1. Zr4AlSn in I422: r2SCAN electric field gradient V_zz at Zr 6.05 ×10²¹ V/m², EFG asymmetry parameter η at the Zr site 0.66, magnitude of e²qQ/h at the Zr site 25.8 MHz, highest ν_NQR(Zr) 7.21 MHz, electric field gradient V_zz at Al 2.66 ×10²¹ V/m², EFG asymmetry parameter η at the Al site 0.00
2. V12CoAl3 in Pmmm: r2SCAN electric field gradient V_zz at Co -0.93 ×10²¹ V/m², EFG asymmetry parameter η at the Co site 0.74, magnitude of e²qQ/h at the Co site 9.46 MHz, highest ν_NQR(Co) 1.91 MHz